## Fe7W in Im-3m
PBEsol results
unit cell dimension a: 5.704 Å
crystallographic density D_x: 10.28 g/cc
⟨d_NN⟩: 2.470 Å
minimum first-shell distance around W: 2.470 Å
maximum first-shell W–neighbour separation r_max: 2.470 Å

## GeAl in Cmmm
PBEsol results
unit cell dimension a: 2.849 Å
b lattice parameter: 5.024 Å
lattice parameter c: 4.866 Å
crystallographic density D_x: 4.750 g/cc
⟨d_NN⟩: 2.819 Å

## PdAu in R-3m
PBEsol results
unit cell dimension a: 2.817 Å
lattice parameter c: 13.73 Å
crystallographic density D_x: 16.02 g/cc
⟨d_NN⟩: 2.807 Å
minimum first-shell distance around Au: 2.807 Å
maximum first-shell Au–neighbour separation r_max: 2.817 Å

## trigonal GeSb4Te7
rVV10 results
unit cell dimension a: 4.378 Å
lattice parameter c: 23.94 Å
crystallographic density D_x: 6.072 g/cc
⟨d_NN⟩: 3.073 Å
minimum first-shell distance around Ge: 3.056 Å
maximum first-shell Ge–neighbour separation r_max: 3.056 Å
experiment: a = 4.25, c = 23.852 Å (trigonal), density = 6.503 g/cm³ (trigonal, calculated from lattice parameters)

## PbCdSeTe in R3m, at 1.5 GPa
r2SCAN results
unit cell dimension a: 4.292 Å
lattice parameter c: 21.00 Å
crystallographic density D_x: 7.823 g/cc
⟨d_NN⟩: 2.960 Å
minimum first-shell distance around Se: 2.872 Å
maximum first-shell Se–neighbour separation r_max: 3.074 Å

## SnSi5C6 in Cm
PBE results
unit cell dimension a: 16.54 Å
b lattice parameter: 3.166 Å
lattice parameter c: 5.211 Å
crystallographic density D_x: 4.031 g/cc
⟨d_NN⟩: 1.909 Å
β (conventional cell): 90.09 °

## Al6PAs5 in Pm
r2SCAN results
unit cell dimension a: 6.907 Å
b lattice parameter: 3.991 Å
lattice parameter c: 9.770 Å
crystallographic density D_x: 3.498 g/cc
⟨d_NN⟩: 2.428 Å
β (conventional cell): 90.03 °

## ordered WSe1.75Te0.25 in Cm, -0.8% uniaxial strain along [010]
PBE+D3(BJ) results
unit cell dimension a: 26.58 Å
b lattice parameter: 3.281 Å
lattice parameter c: 5.730 Å
crystallographic density D_x: 9.636 g/cc
⟨d_NN⟩: 2.549 Å
minimum first-shell distance around W: 2.530 Å